Task: estimate the r2SCAN+rVV10 result for a shorted capacitor of polar (Pca21) Hf0.5Zr0.5O2 (001) between Ti-ended TiN(111) electrodes (8 cation planes thick, ordered alloy, rock-salt TiN strained to fit the film, single domain, polarization counted from cubic fluorite, with Al in place of all the outermost cations and 1/2 O removed for each outermost cation at its top interface, polarized toward the top interface, at the interface that the polarization points toward) (remark: not checked against measurements; an interface reacted).
Answer: areal density of contacts from the film's O to the electrode's Ti 11.4 per nm², shortest length of contacts from the film's O to the electrode's Ti 2.05 Å, mean length of contacts from the film's O to the electrode's Ti 2.10 Å, areal density of contacts from the film's Al to the electrode's Ti 18.9 per nm², shortest length of contacts from the film's Al to the electrode's Ti 2.68 Å and mean length of contacts from the film's Al to the electrode's Ti 2.98 Å